{"compound": "Pt2Si (diplatinum silicide)", "space_group": "P31m", "system": "Nb_{Pt} center (4-fold site), 1 out of 18", "method": "PET-OMat-S (machine-learned potential)", "substitution energy [eV]": 1.23}
{"compound": "TiSnS2Se2", "space_group": "P-3m1", "system": "S_{Sn}^0 center, relative to the pure elements, supercell of 54 atoms", "method": "r2SCAN+rVV10", "remark": "doubtful: it includes the strain energy of another functional's geometry", "formation energy [eV]": 2.11}
{"compound": "Mg2PdAu8", "space_group": "C2/m", "method": "mBEEF", "density of states within about 0.4 eV of the Fermi level [states/eV per atom]": 0.272}
{"compound": "CrHfCN", "space_group": "P4/mmm", "system": "Pb_{Hf} center, 1 out of 8", "method": "DFT-HSE06", "density of states within about 0.4 eV of the Fermi level [states/eV per atom]": 0.067, "net spin moment of the cell [μB]": 0.000, "largest spin moment on one atom [μB]": 2.646}
{"compound": "Sr2NiCu", "space_group": "R3m", "system": "(11-20) surface, 8.3 Å film", "method": "DFT-r2SCAN", "surface energy [J/m²]": 0.72}
{"compound": "MgSc6SnN8", "space_group": "P-42m", "system": "Va_{N}^0 center (next to 1 Mg and 3 Sc), relative to the pure elements, supercell of 32 atoms", "method": "MS1", "remark": "doubtful: it includes the strain energy of another functional's geometry", "formation energy [eV]": 3.77}
{"compound": "Ta4AlSi", "space_group": "I422", "system": "W substituting for Ta, 1 in 16", "method": "r2SCAN+SOC", "remark": "doubtful: it includes the strain energy of another functional's geometry", "substitution energy [eV]": 0.66}
{"compound": "Ba2Si (dibarium silicide)", "space_group": "Pnma", "system": "(001) face, film thickness 5.0 Å", "method": "DFT-r2SCAN", "electron affinity [eV]": 1.70}
{"compound": "Fe5Co", "space_group": "P4/mmm", "system": "Cu_{Co} center, 1 out of 4", "method": "DFT-r2SCAN", "density of states within about 0.4 eV of the Fermi level [states/eV per atom]": 0.572, "spin polarisation near the Fermi level [%]": -45.35, "net spin moment of the cell [μB]": 57.34, "largest spin moment on one atom [μB]": 2.771}
{"compound": "LaIrNi2", "space_group": "R3m", "system": "(11-20) surface, 8.4 Å film", "method": "DFT (LDA)", "work function [eV]": 3.97}
{"compound": "YTiNO2", "space_group": "I212121", "system": "Va_{Ti}^0 center, relative to the pure elements, supercell of 40 atoms", "method": "DFT (LDA)", "remark": "doubtful: it includes the strain energy of another functional's geometry", "formation energy [eV]": 8.37}
{"compound": "BaSr2Te2S", "space_group": "C2/c", "method": "DFT-HSE06", "volume [Å³ per atom]": 36.2}
{"compound": "Al2BP2As", "space_group": "I-4m2", "method": "DFT-PBEsol", "theoretical smallest direct gap [eV]": 0.679}
{"compound": "Sc2ZrN3", "space_group": "P-3m1", "system": "(10-10) surface, 11.0 Å film", "method": "DFT-PBEsol", "density of states within about 0.2 eV of the Fermi level [states/eV per atom]": 0.273}
{"compound": "In3SbSe2", "space_group": "I4/mmm", "method": "DFT-r2SCAN", "lattice constant a [Å]": 4.221, "lattice constant c [Å]": 17.63}
{"compound": "La3Ir2PtSn3", "space_group": "P-62m", "system": "(10-10) face, film thickness 6.5 Å", "method": "DFT-HSE06", "work function [eV]": 2.50}
{"compound": "CaCuSn", "space_group": "P4/nmm", "system": "Ni_{Cu} center, 1 out of 8", "method": "DFT (LDA)", "remark": "doubtful: it includes the strain energy of another functional's geometry", "substitution energy [eV]": 0.12}
{"compound": "NbRhCo4", "space_group": "F-43m", "system": "Nb_{Co}^0 center, relative to the pure elements, supercell of 24 atoms", "method": "DFT-HSE06", "remark": "doubtful: it includes the strain energy of another functional's geometry", "formation energy [eV]": 0.49}
{"compound": "Ti3In", "space_group": "I4/mmm", "system": "(100) surface, 4.0 Å film", "method": "vdW-DF3-opt2", "density of states within about 0.2 eV of the Fermi level [states/eV per atom]": 1.493}
{"compound": "La3NTeSe", "space_group": "P21/m", "system": "(010) face, film thickness 8.4 Å", "method": "DFT-r2SCAN", "surface energy [J/m²]": 0.85}
{"compound": "Ca2Pd6Ge3", "space_group": "P-62m", "system": "(10-10) face, film thickness 18.9 Å", "method": "DFT-r2SCAN", "theoretical band gap [eV]": 0.00}
{"compound": "TaMo10", "space_group": "C2/m", "system": "(110) face, film thickness 12.4 Å", "method": "r2SCAN+SOC", "work function [eV]": 3.98}
{"compound": "Mg2LaPd2", "space_group": "I4/mmm", "method": "DFT-r2SCAN", "density of states within about 0.4 eV of the Fermi level [states/eV per atom]": 0.486}
{"compound": "fluorite-type PtSn2", "system": "Cr_{Pt} center, 1 out of 8", "method": "HISS", "remark": "doubtful", "spin polarisation near the Fermi level [%]": 0.78}